[HSE06 on r2SCAN geometries] amorphous indium gallium zinc oxide with an atomic ratio of In:Ga:Zn = 1:1:4, Zn atom (neighbours O at 1.89, 2.01 and 2.46 Å; nearest metal Zn at 2.87 Å; 1.51 Å from the defect) with the most spin in its sphere at an O vacancy with one H 2.2 Å away (charge 0; as H on metal; the missing O was bonded to 4 Zn; the metals nearest to the vacant site are Zn at 1.5 Å, Zn at 2.3 Å, Zn at 2.9 Å, Zn at 3.1 Å and Zn at 3.2 Å) (remark: a learned potential made the glass; it may ionize in a larger cell; this form is never the stable one in HSE06): s-orbital spin population in the atom's PAW sphere = 0.129 electrons, p-projected spin density integrated over the atomic PAW sphere = 0.061 electrons, net spin of d character in the atom's projector augmented-wave sphere = -0.001 electrons
[r2SCAN] amorphous indium gallium zinc oxide with an atomic ratio of In:Ga:Zn = 2:1:3, O atom (bonded to 2 Ga and 1 Zn; 2.60 Å from the defect) at an O vacancy holding two H (charge 0; as two H on metals; the missing O was bonded to 2 In and 2 Zn; nearest metals In at 2.2 Å, In at 2.2 Å, Zn at 2.4 Å, Zn at 3.1 Å and Zn at 3.1 Å) (remark: such values missed their lab check; a learned potential made the glass): ¹⁷O quadrupolar coupling constant C_Q = 6.05 MHz, asymmetry parameter of the nuclear quadrupole interaction = 0.65
[r2SCAN] Ge-I, substitutional indium impurity next to a substitutional silicon impurity, at the measured lattice, charge -1, C3v symmetry, local vibrational mode: the highest of 2, 2-fold degenerate: vibrational frequency in the harmonic approximation = 389 cm^-1, harmonic vibrational frequency (64-site supercell, single k-point) = 399 cm^-1, harmonic frequency with the defect's ²⁸Si replaced by ³⁰Si = 379 cm^-1
[r2SCAN ΔSCF on r2SCAN+rVV10 geometries] bare amorphous Al2O3, O atom (in C5H7O2; bonded to C, and to Al of the surface; one of 2 alike) of reacted acetylacetone (enol) (split into C5H7O2 (on Al) and H (on O)), coverage 0.90 per nm² (remark: not checked against measurements; one small patch, and a learned potential made the glass; other products may be lower): O 1s binding energy shift relative to O bonded to C in gas-phase acetylacetone = 1.06 eV, initial-state part of the O 1s shift (relative to O bonded to C in gaseous Hacac) = 1.74 eV, final-state shift ΔE_f of the O 1s level relative to O bonded to C in gaseous 2,4-pentanedione = -0.68 eV
[HSE06] silicon dangling bond bonded to three N with As substituted for the silicon atom, near the interface of Si3N4 on the polar faces of Al0.25Ga0.75N, interface 2 between Al0.25Ga0.75N (N face, (000-1)) and amorphous Si3N4, 5.1 Å into the Si3N4 (remark: one site in one model): net spin moment, q = -1 = 1 μB, As–N bond length, the shortest bond of the As atom, in charge state -1 = 1.838 angstrom, intrinsic atomic orbital charge, As atom, q = -1 = 0.65 e, maximum on-site spin moment from Hirshfeld partitioning, on As, charge state -1 = 0.56 μB
[PBEsol on r2SCAN geometries] interstitial In in amorphous Ta3N5, E_F − E_VBM = E_g/2 (remark: not checked against measurements; a learned potential made the glass): stable charge state q = 3 e
[PBE0-D3(BJ)//ωB97X-D3(BJ)] the gas-phase ion-pair formation e⁻ + WCl5(OtBu) → WCl5⁻ + OtBu⁺ (rearranged) + e⁻ (remark: not checked against measurements): minimum energy thermochemically required for the reaction at 0 K = 5.54 eV
[r2SCAN+rVV10] bare rutile TiO2(110), C atom (in C3H9Si; bonded to 3 H and Si; C-Si 1.86 Å; one of 2 alike) of reacted SiMe3Cl (split into C3H9Si (on O) and Cl (on Ti)), coverage 0.87 per nm² (remark: other products may be lower): length of the C–H bond = 1.09 angstrom, Δz above the uppermost heavy atom of the adsorbate-free surface = 2.6 angstrom
[r2SCAN+rVV10] H-terminated Si(111) (one H per surface Si atom), etch step (*Si)GeCl3 + HF(g) + H2O(g) → *SiH + GeCl3F(g) + H2O(g) (HF breaking the last Ge-Si back bond, with H2O as the proton's relay), cell area 1.15 nm²: Δμ_⊥ per cell (initial surface → TS, outward positive) = 0.09 e Å, partial atomic charge (Hirshfeld) of the reacting Si in the transition structure = 0.02 e, partial atomic charge (Hirshfeld) of the reacting Ge in the transition structure = 0.38 e, partial atomic charge (Hirshfeld) of the reacting F in the transition structure = -0.21 e, partial atomic charge (Hirshfeld) of the reacting O in the transition structure = -0.14 e, dipole moment change Δμ_z per cell (z pointing out of the surface, after minus before the step, any volatile product removed) = 0.42 e Å
[r2SCAN+rVV10] ferroelectric orthorhombic (Pca2_1) Hf0.5Zr0.5O2(001) sandwiched between short-circuited Ni(001) electrodes, thickness = 10 cation planes, ordered alloy configuration, misfit strain applied to the fcc Ni electrodes, abrupt interfaces and a single domain assumed, polarization w.r.t. nonpolar cubic fluorite (remark: not checked against measurements): out-of-plane polarization change ΔP_z from cubic fluorite to the film-center structure at zero field = 58.0 μC/cm2, electric flux density D at mid-thickness of the film = 59.0 μC/cm2, mid-film strain along the film normal, referenced to bulk with identical in-plane lattice constants = -0.2 %, average out-of-plane polar cation–anion displacement in the bulk = 0.29 angstrom
[HSE06 on r2SCAN geometries] amorphous In-Ga-Zn oxide (In:Ga:Zn = 2:3:1), O atom (bonded to 1 In and 2 Ga; 3.29 Å from the defect) at an O vacancy (charge +2; the missing O was bonded to 2 In and 2 Ga; nearest metals Ga at 2.4 Å, In at 2.5 Å, Ga at 2.6 Å, In at 2.9 Å and In at 3.6 Å) (remark: such values missed their lab check; a learned potential made the glass): ¹⁷O quadrupolar coupling constant C_Q = 6.84 MHz
[binary-encounter-Bethe (BEB) theory on G0W0 levels//ωB97X-D3(BJ)] gaseous CoCl2(thf), name: dichloro(tetrahydrofuran)cobalt (remark: not checked against measurements): total EI cross section (70 eV) = 21.5 Å², total EI cross section (100 eV) = 21.4 Å², total EI cross section (200 eV) = 17.7 Å², total EI cross section (500 eV) = 10.9 Å², total EI cross section (1000 eV) = 6.71 Å²
[HSE06 on r2SCAN geometries] amorphous indium gallium zinc oxide with an atomic ratio of In:Ga:Zn = 3:2:1, In atom (neighbours O at 2.06, 2.13, 2.25 and 2.54 Å; H at 1.71 Å; nearest metal Zn at 3.05 Å; 1.71 Å from the defect) at an O vacancy with one H 2.8 Å away (charge -1; as H on metal; the missing O was bonded to 4 In; the metals nearest to the vacant site are In at 1.7 Å, In at 2.0 Å, In at 2.2 Å, In at 2.4 Å and Ga at 3.4 Å) (remark: such values missed their lab check, which had only other elements; a learned potential made the glass; it may ionize in a larger cell; metals trap two of the electrons, and in HSE06 such forms are almost never as stable as charge +1): C_Q (e²qQ/h) of ¹¹⁵In = -544 MHz, asymmetry parameter of the nuclear quadrupole interaction = 0.35
[r2SCAN] regular Si-Si bond with added F near the interface of SiO2 on Si0.5Ge0.5(001) strained to Si, 1.6 angstroms inside the Si0.5Ge0.5 from interface 1 (remark: one site in one model; shallow levels aren't counted; its depth differs with its charge): stable charge state at the VBM of Si0.5Ge0.5 = 1 e, q(E_F = E_CBM), Si0.5Ge0.5 = -1 e
[optB86b-vdW on r2SCAN geometries] Ni2Si (Pnma), vacancy-mediated migration of hafnium, replacing nickel, paired with a nickel vacancy, b the shortest and c the longest axis (remark: not checked against measurements): impurity–vacancy binding energy (positive if attractive) = 0.39 eV
[r2SCAN] ZnTe (F-43m), N on Te's site next to a vacancy of Te, charge +1, Cs symmetry, local vibrational mode: the 6th highest of 6 found about its light atoms, mostly of atoms other than the defect's N, in a phonon gap (remark: its lab check passed, but had no case like this; the structure may be metastable in r2SCAN; further local modes may be missing): vibrational frequency in the harmonic approximation = 148 cm^-1, harmonic frequency ω with nitrogen-15 substituted for the defect's nitrogen-14 atom = 148 cm^-1